Zn3MnSe4 (space group I-42m) by HSE06 hybrid DFT -> optical dielectric constant 5.85, optical refractive index 2.42, optical anisotropy Δn 0.001, reflectivity below the band gap 0.172, electronic polarisability 27.6 Å³ per formula unit
Lu2CCl2 (space group R-3m) by r2SCAN and r2SCAN+rVV10 -> optical dielectric constant 6.49, vibrational part of the static dielectric constant 14.5, optical refractive index 2.55, optical anisotropy Δn 0.777, reflectivity below the band gap 0.190, electronic polarisability 15.5 Å³ per formula unit
BaVSi2O7 (space group Cmcm) by HSE06 hybrid DFT -> optical dielectric constant 2.97, optical refractive index 1.72, optical anisotropy Δn 0.015, reflectivity below the band gap 0.071, electronic polarisability 13.8 Å³ per formula unit; vs measured: BaVSi2O7 (suzukiite): refractive index = 1.739 (at 589 nm, single value)
Ca2AlSbO6 (space group P21/c) by r2SCAN meta-GGA -> optical dielectric constant 3.63, vibrational part of the static dielectric constant 11.0, optical refractive index 1.90, optical anisotropy Δn 0.011, reflectivity below the band gap 0.097, electronic polarisability 12.3 Å³ per formula unit
Sr2NbN3 (space group Cmc21) by HSE06 hybrid DFT -> optical dielectric constant 4.87, optical refractive index 2.21, optical anisotropy Δn 0.035, reflectivity below the band gap 0.142, electronic polarisability 15.2 Å³ per formula unit
Gd2HfO5 (space group Cmcm) by r2SCAN and HSE06 -> optical dielectric constant 3.48, vibrational part of the static dielectric constant 8.63, optical refractive index 1.87, optical anisotropy Δn 0.038, reflectivity below the band gap 0.091, electronic polarisability 13.8 Å³ per formula unit
InS (space group Pnnm) by r2SCAN meta-GGA -> optical dielectric constant 7.85, vibrational part of the static dielectric constant 5.80, optical refractive index 2.80, optical anisotropy Δn 0.466, reflectivity below the band gap 0.225, electronic polarisability 8.25 Å³ per formula unit
La2Ti2SiO9 (space group C2/m) by HSE06 hybrid DFT -> optical dielectric constant 4.18, optical refractive index 2.04, optical anisotropy Δn 0.116, reflectivity below the band gap 0.118, electronic polarisability 21.5 Å³ per formula unit